amorphous In-Ga oxide (In:Ga = 1:1), O atom (bonded to 2 In and 2 Ga; 2.74 Å from the defect) at interstitial H (charge -1; as a hydroxyl; nearest metals Ga at 2.3 Å, Ga at 2.6 Å, In at 2.6 Å, Ga at 2.6 Å and In at 2.7 Å) / r²SCAN (remark: such values missed their lab check; a learned potential made the glass; metals trap two of the electrons, and in HSE06 such forms are almost never as stable as charge +1; includes a lasting rearrangement of the glass) / electric quadrupole coupling constant C_Q of the O-17 nucleus -1.88 MHz / η_Q 0.07
amorphous form of InGaZnO₄, Ga atom (bonded to 4 O; 2.21 Å from the defect) at an O vacancy with one H 3.4 Å away (charge -1; as H on metal; the missing O was bonded to 3 In and 1 Ga; the metals nearest to the vacant site are Ga at 1.5 Å, Zn at 1.9 Å, Ga at 2.2 Å, Zn at 3.2 Å and Ga at 3.3 Å) / LAK on r2SCAN geometries (remark: such values missed their lab check; a learned potential made the glass; metals trap two of the electrons, and in HSE06 such forms are almost never as stable as charge +1) / ⁷¹Ga NMR quadrupolar coupling parameter C_Q 24.5 MHz
clean RuAl(110) surface, C atom (bonded to O and Co, and to Ru of the surface; one of 2 alike) of intact adsorbed dicobalt hexacarbonyl tert-butylacetylene, surface coverage 1.00 nm⁻² / r2SCAN ΔSCF on r2SCAN+rVV10 geometries (remark: its lab check passed, but had no case like this; partly dissociated, with a bond stretched by over 18%; at best metastable, as a reacted form is lower) / E_B(C 1s) (E_F = 0, calibrated to one experimental line) 285.22 eV
α-Al₂O₃ (surface orientation (11̄02), no adsorbates), ordered monolayer of the amine C6H7N (R-NH2 → RNH2*, R = phenyl), packing density 4.11 molecules/nm², 2 per supercell / optB88-vdW on rev-vdW-DF2 geometries (remark: not checked against measurements) / average reaction energy per adsorbate (uncoated surface and gas as reference, negative = favourable) -2.04 eV
amorphous InZnO_x (In/Zn = 1/5), O atom (bonded to 4 Zn; 2.77 Å from the defect) at interstitial H (charge -1; as H on metal; nearest metals Zn at 1.7 Å, In at 1.9 Å, In at 2.8 Å, Zn at 2.8 Å and Zn at 2.9 Å) / r²SCAN (remark: such values missed their lab check; a learned potential made the glass; usually not the lowest form at this charge) / electric quadrupole coupling constant C_Q of the O-17 nucleus 1.97 MHz / η_Q 0.53
ZnO (zinc oxide), Ag-vacancy pair (Ag_Zn–V_Zn), total magnetic moment 0 μB for q = -1 and 1 μB for q = -2 / r2SCAN + one-dimensional multiphonon theory with HSE06 coupling (remark: such values missed their lab check badly, and real capture can be far faster) / direct non-radiative multiphonon capture cross-section for electrons at 300 K, defect initially in charge state -1 2.1e-16 cm²
ferroelectric orthorhombic hafnium oxide, Zr dopant on a Hf site, charge -1, spin 1/2, about C1 symmetry, nucleus: Zr with 7 O at 2.10 to 2.29 Å, part of the defect and with the most spin / PBEsol on HSE06 geometries (remark: hardly checked against measurements for such a metal; the electron may be partly the host's own; the orbital term is left out, and may be large; the isotropic part lacks core polarization) / ⁹¹Zr anisotropic hyperfine coupling constant b (A∥ = a + 2b) -15.7 MHz
hydroxylated (101) face of α-cristobalite SiO₂ with 4.9 OH nm⁻² present as single silanols, band of the symmetric N-C stretch of CH3 bonded to N (2 modes per cell) at the reacting site after the step O-SiMe3* + ZrCp(NMe2)3 → O-Zr(C5H5)(NMe2)2* + SiMe3(NMe2) (earlier: SiMe3(NMe2) binds at O-H and loses NMe2 as HNMe2), 1.6 nm² supercell / rev-vdW-DF2 (remark: not checked against measurements; the product may have lower forms) / infrared intensity I_⊥ (per cell, field perpendicular to the surface plane) 17 km/mol
C (Fd-3m), interstitial N at the 30° Shockley partial, Burgers vector 1/6⟨112⟩, line along ⟨110⟩, glide plane (111), core structure: glide set, with its core atoms paired along the line, one defect per 10.1 Å of line / r²SCAN / shortest bond length of N at the dislocation core in the 0 charge state 1.28 angstrom / Löwdin atomic charge of N at the dislocation core (defect charge state 0) -0.17 e / Hirshfeld magnetic moment of N at the dislocation core in charge state 0 0.10 Bohr magnetons / separation between the most favourable binding site and the centre of the dislocation core in charge state 0 1.3 angstrom / excess Voronoi volume, in the undecorated dislocation core, of the lowest-energy site for defect charge 0 4.0 %
amorphous InZnO_x (In/Zn = 1/2), O atom (bonded to 1 In and 3 Zn at 2.05 to 2.16 Å), pristine structure from quench run 6 / LAK on r2SCAN geometries (remark: such values missed their lab check; a learned potential made the glass) / electric quadrupole coupling constant C_Q of the O-17 nucleus 5.36 MHz
bixbyite yttrium oxide, Al-O pair (Al_Y–Oᵢ), charge -2, on the Y site with 6 O at 2.25 to 2.33 Å, atom: Y with 7 O at 2.22 to 2.52 Å, 2.2 Å from the defect / HSE06 ΔSCF on r2SCAN geometries (remark: such values missed their lab check, which had only other elements) / Y 3d core-level shift relative to the same site in the perfect crystal -0.50 eV / Y 3d core-level binding energy shift relative to the average over Y sites in the perfect crystal -0.53 eV
H-rich nitride or polysilazane cluster SiH₂(NH₂)-H: Si-H bond cleavage by aqueous OH⁻, 3 added explicit waters, c(etchant) = 1 mol/L, along the associative path / ωB97M-V/SMD//B3LYP-D4 (remark: this method missed its lab check) / Gibbs free energy change for forming the third intermediate (adduct) from the isolated reactants at 25 °C 9.5 kJ/mol / ΔG(TS4) vs. separated reactants (Si–H cleavage, 25 °C) 39.2 kJ/mol / Gibbs energy of the fourth intermediate relative to the separated reactants, with the bond broken and a new group on the center, 25 °C 7.2 kJ/mol / Gibbs energy of the fifth transition state relative to the separated reactants (Si-N breaks and 2 H transfers, 25 °C) 15.4 kJ/mol / Gibbs free energy change from the separated reactants to the product complex at 25 °C -78.2 kJ/mol
In3AlAs4 (P-43m), Ru on Al's site, an ordered alloy / DD-RSH-CAM (remark: a charge may not be stable) / lowest stable charge state -1 e
reaction Co(acac)2* → Co(CH3C(O)CHC(CH2)O)(acac)* + H* on Al/Co-terminated CoAl(110), acac: acetylacetonate / optB88-vdW//rev-vdW-DF2 (remark: the same calculation in rev-vdW-DF2 missed its lab check; the program warned about an electronic state) / activation barrier relative to the adsorbed reactant 0.58 eV
aqueous conversion of [Mo(HPO4)(H2O)5]⁺ (octahedral, quartet, ligand bound by 1 phosphoryl O, protonated at phosphoryl O) to [Mo(HPO4)(H2O)4]⁺ (octahedral, quartet, ligand bound by 2 phosphoryl O, protonated at phosphoryl O), balanced by liquid water; ligand, in any protonation state: phosphate / r2SCAN-D4/SMD//B3LYP-D4 with no outer waters (remark: not checked against measurements) / ΔG⦵ at 25 °C 16.1 kJ/mol
parallel bilayer of CdI2-type ZnBr2 on SnS2 in AbC CaB stacking, site letters run upward, cations lowercase and anions uppercase, layers constrained to equal in-plane lattice constants / optB86b-vdW (remark: not checked against measurements) / out-of-plane potential difference (top minus bottom, in vacuum) 30.9 mV